Computed values

Calculations on a neutral Cd vacancy (site 3 of 3) in ZnHg4Cd3Te8 (space group Pm, #6) (32 atoms per supercell) with DFT (PBEsol) yield a calculated gap between filled and empty levels of 0.000 eV.

Calculations on a (110) film of Ni2LiSi (~10 Å thick) with DFT (PBEsol) yield a density of states within about 0.2 eV of the Fermi level of 0.547 states/eV per atom.